Computed values

- asymmetric 51.7° grain boundary (6 -8 5)/(2 0 -1) (Σ25) in L12 Al3Sc: r2SCAN maximum interstitial hole radius, hole centre to nearest atom centre 2.33 Å
- alpha-Ga2O3, hydrogen in an interstitial position, charge state +1, free-carrier scattering neglected, defect concentration 1 × 10²⁰ cm⁻³, directionally averaged: r2SCAN + T-matrix and Boltzmann transport (remark: this method missed its lab check on dopants that give free carriers; the defect's scattering is probably a little low) drop in κ_lat at T = 300 K 6.1 %, added lattice thermal resistivity Δ(1/κL) at 300 K 4.0 m K/kW
- bond scission of adsorbed CH3C(O)NC that gives CH2C(O)NC* and H* on ruthenium (10-15): optB88-vdW//rev-vdW-DF2 (remark: not checked against measurements) reaction energy with each species adsorbed separately -0.17 eV
- a single W adatom on Cu(111) with Zn in a quarter of its top layer: transition-state theory on PBEsol with r2SCAN+rVV10's prefactor (remark: not checked against measurements; the added element's arrangement is assumed) per-path rate constant for hopping in the lowest-barrier direction at 25 °C 1.4e+07 s⁻¹, per-path rate constant for hopping in the lowest-barrier direction at 100 °C 1.4e+08 s⁻¹, per-path rate constant for hopping in the lowest-barrier direction at 250 °C 1.9e+09 s⁻¹, per-path rate constant for hopping in the lowest-barrier direction at 400 °C 8.3e+09 s⁻¹